MgCoFe4O8 (space group R3m) was studied in r2SCAN+U, where its per-axis rms displacement of Mg atoms from equilibrium at 298 K equals 0.071 Å, its per-axis rms displacement of Co atoms from equilibrium at 298 K equals 0.069 Å, its per-axis rms displacement of Fe atoms from equilibrium at 298 K equals 0.066 Å and its per-axis rms displacement of O atoms from equilibrium at 298 K equals 0.071 Å.
Within HSE06 + spin-orbit coupling, holes in barium scandium oxide Ba3Sc4O9 (space group R-3m) is found to have a peak relaxation-time-normalized power factor at 300 K of 6.8 ×10¹⁰ W/(m K² s), a peak relaxation-time-normalized power factor at 600 K of 21 ×10¹⁰ W/(m K² s) and a peak relaxation-time-normalized power factor at 900 K of 33 ×10¹⁰ W/(m K² s).
Within r²SCAN, TaW7 intermetallic (space group Im-3m) is found to have a phonon cutoff energy of 28 meV.
Within r²SCAN, niobium dioxide (space group I41/a) is found to have a highest LO frequency of the IR-active modes of 738 cm-1.
Within r2SCAN + spin-orbit coupling, holes in barium silver antimonide BaAgSb (space group P63/mmc) (remark: The undoped crystal's own electrons and holes change the coefficient by 10 μV/K or more up to 10¹⁸ per cm³ at 300 K, up to 10¹⁹ at 600 K and up to 10¹⁹ at 900 K, and the second set's often at heavier doping and lower temperature too. Those values hang on the gap, and on giving electrons and holes the same relaxation time. r2SCAN usually makes a gap too narrow. HSE06 gives these bands a gap of 0.33 eV) is found to have a peak relaxation-time-normalized power factor at 300 K of 2.4 ×10¹⁰ W/(m K² s), a peak relaxation-time-normalized power factor at 600 K of 8.3 ×10¹⁰ W/(m K² s) and a peak relaxation-time-normalized power factor at 900 K of 16 ×10¹⁰ W/(m K² s).
BaSrCu2Se2F2 (space group P4mm) was studied in r²SCAN, where its volume equals 19 Å³/atom.
Electron carriers in delta-YDS (space group Pnma) was studied in r2SCAN + spin-orbit coupling, where its Seebeck coefficient S at T = 300 K and doping concentration 1e+18 cm⁻³ equals -400 μV/K, its Seebeck coefficient S at T = 300 K and doping concentration 1e+19 cm⁻³ equals -209 μV/K, its Seebeck coefficient S at T = 300 K and doping concentration 1e+20 cm⁻³ equals -68 μV/K and its Seebeck coefficient S at T = 300 K and doping concentration 1e+21 cm⁻³ equals -18 μV/K.
Electron carriers in rubidium calcium hydride Rb2CaH4 (space group I4/mmm) was studied in HSE06 + spin-orbit coupling, where its peak relaxation-time-normalized power factor at 300 K equals 17 ×10¹⁰ W/(m K² s), its peak relaxation-time-normalized power factor at 600 K equals 34 ×10¹⁰ W/(m K² s) and its peak relaxation-time-normalized power factor at 900 K equals 54 ×10¹⁰ W/(m K² s).
Within r2SCAN + spin-orbit coupling, WMoSe3S (space group P-6m2) (remark: The undoped crystal's own electrons and holes change the coefficient by 10 μV/K or more up to 10¹⁸ per cm³ at 600 K and up to 10¹⁹ at 900 K, and the second set's often at heavier doping and lower temperature too. Those values, of which some even have their sign reversed, hang on the gap, and on giving electrons and holes the same relaxation time. r2SCAN usually makes a gap too narrow. HSE06 gives these bands a gap of 0.79 eV) is found to have an intrinsic electrical conductivity divided by the relaxation time at 300 K of 2.5e-05 ×10¹⁸ per Ω m s, an intrinsic electrical conductivity divided by the relaxation time at 600 K of 0.017 ×10¹⁸ per Ω m s and an intrinsic electrical conductivity divided by the relaxation time at 900 K of 0.18 ×10¹⁸ per Ω m s.
NiSiTe (space group Pca21) (at a temperature of 300 K) was studied in r²SCAN (remark: metallic, and in good metals electrons carry most of the heat; the lattice part leaves out scattering by electrons, so may be too high), where its lattice thermal conductivity κL equals 8.8 W/(m K), its lattice thermal conductivity without isotope scattering equals 9.1 W/(m K), its polycrystalline lattice thermal conductivity (100 nm grain size) equals 5.0 W/(m K), its phonon thermal diffusivity Dph equals 4.1 mm²/s, its isochoric heat capacity Cv equals 2.15 MJ/(m³ K) and its anharmonic phonon line width in % of frequency (heat-capacity-weighted average) equals 0.58.
Within r²SCAN, the sodium lithium niobium selenide NaLiNb2Se4 (space group P-3m1) is found to have an average phonon frequency of the Na atoms of 173 cm-1, an average phonon frequency of the Li atoms of 260 cm-1, an average phonon frequency of the Nb atoms of 206 cm-1 and an average phonon frequency of the Se atoms of 175 cm-1.
Within r²SCAN, the W 4f core level of WO2 (space group P42/mnm) (reference: tungsten, in space group 229) is found to have an EB referred to the Fermi level of 32.80 eV, a core-level shift of 1.40 eV, a core-level shift excluding final-state screening of 1.35 eV and a relaxation contribution to the binding energy shift of 0.04 eV.